Calculated properties

Within ωB97X-D3(BJ), gaseous SiCl3(acac)⁻ (doublet, anion of: (acetylacetonato)trichlorosilane) is found to have a shortest center-to-ligand Si-Cl distance of 2.116 Å, a largest Si–Cl separation between centre and ligand of 2.213 Å, a shortest center-to-ligand Si-O distance of 1.680 Å, a largest Si–O separation between centre and ligand of 1.737 Å, a narrowest Cl–Si–Cl angle of 89 deg and a maximum bond angle θ(Cl-Si-Cl) of 120 deg.
Within ωB97X-D3(BJ), gaseous SiCl3(dmp)⁻ (doublet, anion of: trichloro(3-dimethylaminopropyl)silane) is found to have a shortest center-to-ligand Si-Cl distance of 2.152 Å, a largest Si–Cl separation between centre and ligand of 2.322 Å, a distance from central Si to ligand C of 1.901 Å, an interatomic distance d(Si-N) of 2.794 Å, a smallest C–Si–Cl bond angle of 95 deg and a ∠(C–Si–Cl)_max of 100 deg.
Within ωB97X-D3(BJ), gaseous SiCl4(PMe3) (name: tetrachloro(trimethylphosphine)silicon) is found to have a shortest center-to-ligand Si-Cl distance of 2.095 Å, a largest Si–Cl separation between centre and ligand of 2.104 Å, an interatomic distance d(Si-P) of 2.369 Å, a narrowest Cl–Si–Cl angle of 94 deg, a maximum bond angle θ(Cl-Si-Cl) of 119 deg and a smallest Cl–Si–P bond angle of 85 deg.
Within ωB97X-D3(BJ), gaseous SiCl3(NEtMe) (name: trichloro(ethylmethylamino)silane) is found to have a shortest center-to-ligand Si-Cl distance of 2.030 Å, a largest Si–Cl separation between centre and ligand of 2.044 Å, an interatomic distance d(Si-N) of 1.683 Å, a narrowest Cl–Si–Cl angle of 106 deg, a maximum bond angle θ(Cl-Si-Cl) of 109 deg and a smallest Cl–Si–N bond angle of 110 deg.
Within PBE0-D3(BJ), gaseous SiCl2(thf) (thf: tetrahydrofuran) is found to have a minimum Si-Cl distance from the central atom to a ligand of 2.128 Å, a r_max(Si–Cl), central atom to ligand of 2.155 Å, a Si-O internuclear separation (center-ligand) of 1.972 Å, an IAO partial charge of the central Si atom of 0.53 e and a Bader charge of the central Si atom of 1.55 e.
gaseous SiCl3(OAc)⁻ (doublet, anion of: (acetato)trichlorosilane) was studied in ωB97X-D3(BJ), where its shortest center-to-ligand Si-Cl distance equals 2.107 Å, its largest Si–Cl separation between centre and ligand equals 2.169 Å, its shortest center-to-ligand Si-O distance equals 1.705 Å, its largest Si–O separation between centre and ligand equals 1.781 Å, its narrowest Cl–Si–Cl angle equals 93 deg and its maximum bond angle θ(Cl-Si-Cl) equals 110 deg.
gaseous SiCl4(OH2) was studied in PBE0-D3(BJ), where its minimum Si-Cl distance from the central atom to a ligand equals 2.013 Å, its r_max(Si–Cl), central atom to ligand equals 2.027 Å, its Si-O internuclear separation (center-ligand) equals 3.610 Å, its IAO partial charge of the central Si atom equals 1.13 e and its Bader charge of the central Si atom equals 2.96 e.
Within ωB97X-D3(BJ), gaseous SiCl3(NHMe) (name: trichloro(methylamino)silane) is found to have a shortest center-to-ligand Si-Cl distance of 2.029 Å, a largest Si–Cl separation between centre and ligand of 2.040 Å, an interatomic distance d(Si-N) of 1.680 Å, a narrowest Cl–Si–Cl angle of 106 deg, a maximum bond angle θ(Cl-Si-Cl) of 110 deg and a smallest Cl–Si–N bond angle of 108 deg.
Within ωB97X-D3(BJ), gaseous SiCl2(OMe2)⁻ (doublet, in loosely held pieces, anion of: dichloro(dimethyl ether)silicon) is found to have a shortest silicon–chlorine distance of 2.212 Å and an interatomic distance d(Si-O) of 4.797 Å.
Within ωB97X-D3(BJ), gaseous SiCl2(OH)2⁻ (doublet, anion of: dichlorodihydroxysilane) is found to have a shortest center-to-ligand Si-Cl distance of 2.178 Å, a largest Si–Cl separation between centre and ligand of 2.501 Å, a distance from central Si to ligand O of 1.671 Å, an angle between two Si–Cl bonds of 168 deg, a smallest Cl–Si–O bond angle of 89 deg and a ∠(Cl–Si–O)_max of 97 deg.
Within ωB97X-D3(BJ), gaseous SiCl3(NiPr2)⁻ (doublet, anion of: trichloro(diisopropylamino)silane) is found to have a shortest center-to-ligand Si-Cl distance of 2.130 Å, a largest Si–Cl separation between centre and ligand of 2.305 Å, an interatomic distance d(Si-N) of 1.741 Å, a narrowest Cl–Si–Cl angle of 95 deg, a maximum bond angle θ(Cl-Si-Cl) of 152 deg and a smallest Cl–Si–N bond angle of 100 deg.
gaseous SiCl3(dmae)⁻ (doublet, anion of: trichloro(2-dimethylaminoethoxy)silane) was studied in ωB97X-D3(BJ), where its shortest center-to-ligand Si-Cl distance equals 2.128 Å, its largest Si–Cl separation between centre and ligand equals 2.304 Å, its interatomic distance d(Si-O) equals 1.669 Å, its interatomic distance d(Si-N) equals 2.892 Å, its narrowest Cl–Si–Cl angle equals 96 deg and its maximum bond angle θ(Cl-Si-Cl) equals 159 deg.
gaseous SiCl3(acac)⁺ (doublet, in loosely held pieces, cation of: (acetylacetonato)trichlorosilane) was studied in ωB97X-D3(BJ), where its shortest silicon–chlorine distance equals 1.979 Å and its shortest silicon–oxygen distance equals 1.666 Å.